First-principles data

When LiZnTiWO6 in R3 is calculated with r2SCAN+rVV10, the enthalpy of formation is -2.47 eV atom⁻¹.
We ran r2SCAN on barium magnesium zinc antimonide (BaMgZnSb$_{2}$) in P3m1 and found that its enthalpy of formation is -0.79 eV atom⁻¹.